[HISS] ZrNiInSe3 [Cmcm], neutral Zr vacancy, 36-atom cell: mean density of states in a window of roughly ±0.4 eV centred on EF = 0.367 states/eV per atom